trigonal CoIr2 [P-3m1] | r2SCAN | intraband plasma frequency 6.74 eV | root-mean-square Fermi velocity 4.63 ×10⁵ m/s | figure of merit ρ0λ 5.72 ×10⁻¹⁶ Ω m² | ħω_p,min 4.25 eV | highest plasma frequency ωp in any direction 7.69 eV | product of bulk resistivity and mean free path (ρ0λ) along the optimal axis 4.60 ×10⁻¹⁶ Ω m²